First-principles data

We ran DFT-PBE on MgCdS2 in P3m1 (+1% uniaxial strain along [1-100]) and found that its volume is 24.6 Å³/atom. We ran DFT (LDA) on WPtSi in Pnma and found that its computed bandgap energy is 0.00 eV. When SnCSi6 in R3m is calculated with DFT (LDA), the incompressibility is 103 GPa. When CdCuO2 in P4/mmm is calculated with DFT-PBEsol, the incompressibility is 162 GPa.